Simulation summary

Na3As-type sodium phosphide | GGA-PBEsol | elastic constant C13 6.84 GPa | elastic constant C33 61.84 GPa | elastic constant C44 11.25 GPa | Poisson's ratio (Hill average) 0.253 | longitudinal speed of sound in a polycrystal 5.079 km/s | transverse speed of sound in a polycrystal 2.920 km/s
GaBiCl6 in P312 | SevenNet-0+D3(BJ) (machine-learned potential) (remark: without LO-TO splitting) | highest zone-center phonon 263 cm-1
Au2 In1 Sb1 in Pm, +0.75% uniaxial strain along [010] | r²SCAN | lattice constant a 4.128 Å | lattice constant b 3.957 Å | lattice constant c 5.578 Å | density 11.81 g/cm³ | mean distance to the nearest neighbour 2.804 Å | shortest distance from Sb to its first shell of neighbours 2.809 Å
Co6 Mo1 W1 in Cmmm | r²SCAN | magnetic moment 0.55 μB/atom
C1 Hf1 N2 V3 in Imm2 | GGA-PBEsol (remark: doubtful: two programs disagree under PBEsol) | formation energy -0.97 eV/atom
Sc5Nb2O12 in C2/m, -0.5% biaxial strain in the (100) plane | r²SCAN+D3(BJ) | volume 11.4 Å³/atom
alpha-AgGaO2 in R-3m, at 2.5 GPa | LDA | calculated band gap 0.66 eV [measured: AgGaO2 (α, delafossite, R-3m) at ambient pressure: band gap = 2.38 eV]
insoluble anhydrite (calcium sulphate), -1.6% uniaxial strain along [100] | GGA-PBEsol | calculated band gap 6.10 eV
Al3Au2Zn in P4/mmm | PET-OMAD-S (machine-learned potential) | elastic constant C11 94.68 GPa | elastic constant C12 103.5 GPa | elastic constant C13 83.61 GPa | elastic constant C33 241.2 GPa | elastic constant C44 27.47 GPa
Zr4GaC2P in P-6m2 | GGA-PBEsol (remark: without LO-TO splitting) | highest zone-center phonon 538 cm-1
AgNi2Sn in P4/mmm | r²SCAN | density of states within about 0.2 eV of the Fermi level 0.637 states/eV per atom | mean Fermi velocity 3.807 10⁵ m/s | Drude plasma energy (mean over directions) 4.777 eV | Drude plasma energy (in the basal plane) 4.645 eV | Drude plasma energy (along c) 5.031 eV | resistivity times mean free path, ρλ (mean over directions) 9.936 10⁻¹⁶ Ω m²
Ge1 Ru1 in P6/mmm | GGA-PBEsol | lowest optical phonon at the zone centre (negative if imaginary) -173.9 cm⁻¹